First-principles data

At the r²SCAN with a full core hole level, an O atom (neighbours Ga at 1.86 Å (which has 5 O), Ga at 1.88 Å (4 O), Ga at 2.01 Å (4 O); 2.1 Å from the defect) at an O vacancy (charge +2; the missing O was bonded to 3 Ga; nearest metals Ga at 1.9 Å, Ga at 2.2 Å, Ga at 2.9 Å, Ga at 3.0 Å and Ga at 3.2 Å) in amorphous Ga2O3 (1 eV broadening, energy scale calibrated to ZnO's measured peak) (remark: not checked against measurements; a learned potential made the glass; includes a lasting rearrangement of the glass) shows a peak absorption cross section at the oxygen K edge (1st peak out of 5) of 1.46 Mb, an O K-edge absorption cross section at the 2nd of 5 peaks of 0.85 Mb, an oxygen K-edge X-ray absorption cross section at peak 3 of 5 of 0.76 Mb, a cross section at the 4th of 5 maxima in the O K-edge XANES of 0.56 Mb and a cross section at the 5th of 5 maxima in the O K-edge XANES of 0.61 Mb.
According to LDA, HfO₂ in the monoclinic P21/c phase with La on 12.5% of the cation sites and charge-compensating O vacancies on 3.12% of the O sites, with layer-by-layer dopant filling of adjacent cation planes normal to the polar phase's a axis (fully relaxed Hf₂₈La₄O₆₂ supercell) (remark: not checked against measurements) has an energy relative to the polar orthorhombic Pca2_1 phase of -22.3 meV per formula unit.
According to r²SCAN on r²SCAN+rVV10 geometries, the reaction P-O + H2S → P-SH + H-O of one molecule with one P-O bond in BPSG with an atomic ratio B:P:Si = 3:2:14 (modeled as Si₂₈B₆P₄O₇₅) (single representative site, bond length 1.59 Å, bond angle 129° at the leaving O, nearest neighbors 4 O for the attacked P and 1 P and 1 Si for the leaving O) (remark: not checked against measurements; the glass is a bond-switching model) has an E(pre-reaction complex) − E(empty glass) − E(free molecule) of 0.73 eV.
According to GGA-PBEsol, the band of the Hf-O stretch of OH bonded to Hf and La (one mode per cell) at the reacting site after the step O-H* + O-HfCl3* → (O)2HfCl2* + HCl (earlier: HfCl4 binds at O-H and loses Cl as HCl) on hydroxylated hexagonal La2O3(0001), with 10.0 OH per nm² (1.2 nm² cell) (remark: not checked against measurements; one of several forms of this termination; the product may have lower forms; rough, from few k-points) has an infrared intensity per cell, sum of the two in-plane polarizations of 60 km/mol.
According to r²SCAN with semicore states, an In atom (bonded to 4 O at 2.06 to 2.14 Å) in In₂O₃ in the amorphous state (pristine structure from quench run 6) (remark: such values missed their lab check, which had only other elements; a learned potential made the glass) has a ¹¹⁵In NMR quadrupolar coupling parameter C_Q of 272 MHz.
According to LAK on r²SCAN geometries, an O atom (bonded to 3 In and 1 Zn at 2.18 to 2.24 Å) in amorphous In-Zn oxide (In:Zn = 1:5) (defect-free, quenched sample 3) (remark: such values missed their lab check; a learned potential made the glass) has a C_Q (e²qQ/h) of ¹⁷O of -1.03 MHz.
At the r²SCAN with HSE06 band edges level, lithium at the barium position in rhombohedral barium titanate (optimal growth conditions for doping, Li at -3 eV and Ba at -5.79 eV on a chemical-potential scale where the pure elements are 0) (remark: not checked against measurements) shows a formation energy in the +3 charge state with the Fermi level at the valence band maximum of 0.52 eV, a formation energy in the +2 charge state with the Fermi level at the valence band maximum of 0.99 eV, a formation energy in the +1 charge state with the Fermi level at the valence band maximum of 1.77 eV, a formation energy in the -1 charge state with the Fermi level at the valence band maximum of 3.22 eV and an energy of defect formation with the Fermi level at the gap centre of 1.24 eV.
At the PBEsol on HSE06 geometries level, Fe on In's site in zinc-blende InP (F-43m) (charge -1, spin 2, about D2d symmetry, nucleus: Fe with 4 P at 2.43 Å, part of the defect and with the most spin) (remark: a mean over unlike nuclei or directions; another electronic state than HSE06's) shows an atomic spin population (Voronoi partitioning) of 3.303 electrons.